DFT results

Crystal, System, Theory, Remark, "E_LUMO − E_vac of the slab after reaction, with any gaseous byproduct removed [eV]"
(OH + H)/Si(100)-(2×1) at one pair per dimer with all OH along the same edge of the row, "reaction O-H* + SiH3(NiPr2) → O-SiH3* + HNiPr2 (first ligand exchange), cell area 1.18 nm²", HSE06-D3(BJ)//r²SCAN+rVV10, "its k-points omit Γ, so the gap may be too wide", -3.30